* Co3CuO4 (I4/mmm): r²SCAN+U calculated density 6.60 g/cm³, decomposition energy (negative if stable) 75 meV/atom, density of states at the Fermi level 0.33 per eV per atom
* BCrF5 (C2/c): r²SCAN+U calculated density 2.73 g/cm³, decomposition energy (negative if stable) -4 meV/atom
* BiAl3O6 (C2/m): r²SCAN+rVV10 calculated density 5.50 g/cm³, decomposition energy (negative if stable) 35 meV/atom, crystal binding energy relative to isolated atoms 5.93 eV per atom
* NiAs2S4 (C2/m): r²SCAN+rVV10 calculated density 3.96 g/cm³, decomposition energy (negative if stable) 41 meV/atom, crystal binding energy relative to isolated atoms 3.58 eV per atom
* FeSi (iron monosilicide) (P21/c): r2SCAN meta-GGA calculated density 6.36 g/cm³, decomposition energy (negative if stable) 45 meV/atom, crystal binding energy relative to isolated atoms 4.90 eV per atom, density of states at the Fermi level 0.41 per eV per atom; vs experimental value: FeSi (P213): density 6.1 g/cm³ (300 K)
* AlHfMn (Imma): r2SCAN meta-GGA calculated density 8.65 g/cm³, decomposition energy (negative if stable) 1 meV/atom, crystal binding energy relative to isolated atoms 4.81 eV per atom, density of states at the Fermi level 0.72 per eV per atom
* LiMnPbS5Ta2 (P3m1): r2SCAN meta-GGA calculated density 6.92 g/cm³, decomposition energy (negative if stable) 47 meV/atom, crystal binding energy relative to isolated atoms 4.99 eV per atom, density of states at the Fermi level 0.16 per eV per atom
* CoMoF7 (P-3): r²SCAN+U+rVV10 calculated density 4.10 g/cm³, decomposition energy (negative if stable) 12 meV/atom